Computed values

Formula & Space group & System & Functional & Remark & Result \\
\hline
MgCu2SnTe4 & P-42m & I substituting for Te, 1 in 16 & hybrid DFT (HSE06) & doubtful: it includes the strain energy of another functional's geometry & substitution energy E_sub 0.2 eV \\
Ga3In2AsSb4(100) slab & Imm2 & 6.6 Å film & HSE03 & doubtful: it includes the strain energy of another functional's geometry & surface energy σ 0.5 J/m^2 \\
Pt3AgSr12 & R-3 & - & MACE-MPA-0 (machine-learned potential) & - & bulk elastic modulus 18 GPa \\
gupeiite (triiron silicide) & - & vanadium-for-Si substitution, 1 in 8 & r²SCAN+rVV10 & doubtful & substitution energy E_sub 0.4 eV \\
BiNiIn(110) slab & F-43m & 9.0 Å film & DFT-LDA & - & density of states within about 0.2 eV of the Fermi energy 0.384 states/eV per atom \\
Si2C (disilicon carbide) & I41/amd & (110) surface plane, 6.9 Å film & DFT-LDA & - & density of states within about 0.2 eV of the Fermi energy 0.197 states/eV per atom \\
AlCoTi(100) slab & I4mm & 7.0 Å film & DFT (r2SCAN) & - & work function φ 3.9 eV \\
Ni12Mn3Ta & P4/mmm & - & DFT (PBEsol) & - & heat of formation -0.2 eV atom⁻¹ \\
La3CuN3 & P4/mmm & neutral H interstitial, 28-atom cell & r²SCAN+SOC & - & density of states within about 0.4 eV of the Fermi energy 0.189 states/eV per atom \\
SrHfO3 (strontium hafnate) & R-3 & - & DFT (r2SCAN) & - & lattice parameter a 5.634 Å; c 16.08 Å \\
Cr3Si4 & I4/mmm & (110) surface, 4.3 Å film & DFT (PBEsol) & - & calculated E_gap 0.0 eV \\
Cu2ScYO2TeSe & Imm2 & - & SCAN & doubtful: it includes the strain energy of another functional's geometry & heat of formation -2.0 eV atom⁻¹ \\
IrRb4O4(100) slab & I4/m & 4.1 Å film & DFT-LDA & not the ground state; doubtful: it includes the strain energy of another functional's geometry & surface energy σ 0.6 J/m^2 \\
VNiSi & P3m1 & Al substituting for Si (next to 4 Ni and 6 V), 1 in 12 & N12 & - & density of states within about 0.4 eV of the Fermi energy 0.784 states/eV per atom; spin polarization ratio near the Fermi energy -0.57 %; M_tot per cell 1.939 μ_B; largest local magnetic moment (spin contribution) 0.279 μ_B \\
Sn2Hf3Se5Te5 & P1 & neutral Te self-interstitial (Te_i), 30-atom cell, from the pure elements & r²SCAN+D3(BJ) & - & defect formation enthalpy ΔHf 1.4 eV \\
CuTa4Te4Se4 & F-43m & neutral Se-on-Te antisite (Se_Te), 52-atom cell, from the pure elements & DFT (r2SCAN) & - & defect formation enthalpy ΔHf -0.4 eV \\